Simulation summary

TaMoWAl (space group I4/mmm) was studied in HSE06 hybrid DFT, where its bulk modulus equals 201 GPa. NiPtBi$_{2}$ (space group P$\bar{3}$m1) was studied in vdW-DF-C09, where its bulk modulus equals 108 GPa. Within r2SCAN meta-GGA, LaPd$_{3}$Ge (space group Imma) is found to have a bulk modulus of 100 GPa. Within MACE-MPA-0 (machine-learned potential), MnNi3Sn8 (space group P422) is found to have a bulk modulus of 75 GPa.